Computed values

A N dopant on an O site (NO) in PdSe2O5 (C2/c) (Wyckoff position 8f (0.13, 0.23, 0.51)) was studied in r2SCAN+rVV10 with HSE06 band edges, where its zero-phonon transition energy for hole capture by the q = -1 defect equals 1.52 eV, its relaxation energy for hole capture in charge state -1 equals 0.40 eV, its mean phonon energy Eph for capture of a hole by the -1 charge state equals 49 meV, its lower bound on the electron–phonon coupling strength (Huang–Rhys S) for hole capture at defect charge -1 equals 8.2, its ΔEb (classical, nonradiative hole capture, q = -1) equals 0.79 eV and its vertical emission energy for radiative hole capture by the -1 state equals 1.12 eV. Within r2SCAN with HSE06 band edges, an O vacancy (VO) in PtP2O6 (Pmna) (Wyck. 8i, x/a = 0.11, y/b = 0.26, z/c = 0.83) (remark: further charges may be stable) is found to have a zero-phonon transition energy for hole capture by the q = -1 defect of 3.15 eV, a relaxation energy for hole capture in charge state -1 of 1.36 eV, a mean phonon energy Eph for capture of a hole by the -1 charge state of 67 meV, a lower bound on the electron–phonon coupling strength (Huang–Rhys S) for hole capture at defect charge -1 of 20.4, a ΔEb (classical, nonradiative hole capture, q = -1) of 0.59 eV and a vertical emission energy for radiative hole capture by the -1 state of 1.79 eV.